Calculated properties

Formula & Space group & Functional & Total magnetic moment per atom [μB per atom] \\
\hline
ordered HgTe$_{0.75}$S$_{0.25}$ & #115 & r2SCAN+rVV10 & 0.00 \\